Calculated properties

Task: estimate the HSE06 result for the complex formed by a C dopant on an O site and a Ta dopant on a Zr site in monoclinic ZrO₂ (P2₁/c, #14) (charge 0, spin 1/2, on the O site with 4 Zr at a mean 2.21 Å, about C1 symmetry, nucleus: Zr with 6 O at 2.04 to 2.29 Å and 1 C at 2.35 Å, 2.35 Å from the atom with the most spin) (remark: hardly checked against measurements for such a metal; this charge is never the stable one; the isotropic part is numerically unsure by about 3 MHz; the isotropic part lacks core polarization).
Answer: isotropic ⁹¹Zr hyperfine coupling a -60.6 MHz

Task: estimate the DD-PBE0 on HSE06 geometries result for La on Zr's site next to interstitial H in HfZrO4 (Pc) (polar orthorhombic phase, Hf and Zr in alternate (001) planes, charge -1, spin 1/2, about C1 symmetry, nucleus: Zr with 7 O at 2.08 to 2.21 Å, 3.29 Å from the atom with the most spin) (remark: hardly checked against measurements for such a metal; this charge is never the stable one; much of the isotropic part may be the PAW potential's error; the isotropic part is numerically unsure by about 3 MHz; the orbital term is left out, and may be large; the isotropic part lacks core polarization).
Answer: isotropic ⁹¹Zr hyperfine coupling a 25.9 MHz